DFT results

Formula & Symmetry & System & Functional & Remark & Result \\
\hline
PtSi & Pnma & unsupported (010) film with a thickness of 0.9 nm, made, 5 ML thick & PBEsol on rescaled r²SCAN geometries & - & density of states at the Fermi level 0.294 states/(eV atom) \\
RuAl & Pm-3m & freestanding nanowire (growth direction [110], diameter 1.2 nm), 36 atoms per unit cell, composition Al18Ru18 & DFT-r2SCAN & magnetic here, unlike the bulk, perhaps spuriously; functionals differ widely on its moments & density of states at the Fermi level 0.575 states/(eV atom) \\
CuAl2 & I4/mcm & free-standing 0.65 nm diameter [001] nanowire, 11 atoms per repeat, as Al7Cu4 & DFT-r2SCAN & partly reconstructed from the ideal cut & density of states at the Fermi level 0.387 states/(eV atom) \\
Ru2Al3 & I4/mmm & randomly placed Al atoms on Ru sites, 6.0 per 100 lattice sites, or 15% of the Ru sites & r²SCAN on PBEsol geometries & - & density of states at the Fermi level 0.27 states/(eV atom) \\
RhAl & Pm-3m & randomly placed interstitial N atoms, 2.8 per 100 lattice sites & r²SCAN on PBEsol geometries & - & density of states at the Fermi level 0.28 states/(eV atom) \\
Mo3Al & Pm-3n & freestanding nanowire (growth direction [100], diameter 0.48 nm), 6 atoms per unit cell, composition Al2Mo4 & PBEsol on rescaled r²SCAN geometries & - & density of states at the Fermi level 0.672 states/(eV atom) \\
Co & Fm-3m & free-standing 0.8 nm thick (111) film, 4 atomic layers & DFT-PBEsol & a lower magnetic state may have been missed & density of states at the Fermi level 0.678 states/(eV atom) \\
Ta & Im-3m & freestanding nanowire (growth direction [100], diameter 1.32 nm), 25-atom repeat unit & PBEsol + non-self-consistent spin-orbit coupling on rescaled r²SCAN geometries & functionals differ widely on its moments & density of states at the Fermi level 1.49 states/(eV atom) \\
WSi2 & I4/mmm & site-exchange disorder, long-range order parameter S = 0.90, with 1 fully ordered and 0 fully disordered & DFT-PBEsol & - & density of states at the Fermi level 0.23 states/(eV atom); energy above the perfect crystal 0.151 eV/atom \\
Ru & P63/mmc & randomly placed Al atoms on Ru sites, 3.1 per 100 lattice sites & LDA on PBEsol geometries & - & density of states at the Fermi level 0.81 states/(eV atom) \\
Al8Mo3 & C2/m & randomly placed Mo atoms on Al sites, 6.1 per 100 lattice sites, or 8% of the Al sites & r²SCAN on PBEsol geometries & - & density of states at the Fermi level 0.29 states/(eV atom) \\
Mo & Im-3m & unsupported (111) film with a thickness of 0.46 nm, made, 5 ML thick & DFT-r2SCAN & - & density of states at the Fermi level 0.714 states/(eV atom) \\
CoSi & P213 & H atoms dispersed at random in the lattice interstices, defect-to-lattice-site ratio 6.2:100 & r²SCAN on PBEsol geometries & - & density of states at the Fermi level 0.25 states/(eV atom) \\
Pd2Si & P-62m & unsupported (0001) film with a thickness of 0.19 nm, made, 1 atomic layer, both faces Pd/Si-terminated and cut 1.75 Å above the next Pd/Si layer & PBEsol + non-self-consistent spin-orbit coupling on rescaled r²SCAN geometries & - & density of states at the Fermi level 0.583 states/(eV atom) \\
Rh & Fm-3m & H atoms dispersed at random in the lattice interstices, defect-to-lattice-site ratio 2.9:100 & r²SCAN on PBEsol geometries & - & density of states at the Fermi level 1.1 states/(eV atom) \\
CuAl & C2/m & copper atoms randomly occupying aluminum lattice sites, defect-to-lattice-site ratio 6.0:100, corresponding to 12% of the aluminum positions & LDA on PBEsol geometries & - & density of states at the Fermi level 0.22 states/(eV atom) \\
TiSi2 & Fddd & unsupported (010) film with a thickness of 0.41 nm, made, cell axes a, b, c in order of increasing length, atomic layers: 6, termination: Si on both faces, unrelaxed outermost Si–Ti interlayer spacing: 0.72 Å & DFT-r2SCAN & partly reconstructed from the ideal cut & density of states at the Fermi level 0.363 states/(eV atom) \\